DFT results

crystal	space group	case	functional	electron effective mass [m_0]
MgAl2H8	-	sheet, +1% biaxial strain in its plane	DFT (r2SCAN)	0.40
BeZnS2	R3m	+3% biaxial strain in the (0001) plane, other dimensions held	DFT (PBEsol)	0.42